Simulation summary

an N vacancy with added H near the interface of SiO2 on the polar faces of GaN, 5.9 Å into the GaN from interface 2, the N face, (000-1), of GaN against SiO2 by DFT-r2SCAN (remark: one site in one model; a metastable level in HSE06; the same calculation in HSE06 missed its lab check) -> transition level above valence band of GaN (+1/0) 1.43 eV
a Ga vacancy near the interface of Al2SiO5 on GaN(0001), 3.5 Å into the GaN from interface 1, the Ga face, (0001), of GaN against Al2SiO5, at a site bonded to 4 N by DFT-r2SCAN (remark: one site in one model; the defect moves or rebonds away from this site; includes a wider rearrangement of the stack; not converged with the cell's size; an unsure charge correction; the same calculation in HSE06 missed its lab check) -> transition level above valence band of GaN (+4/+3) 0.22 eV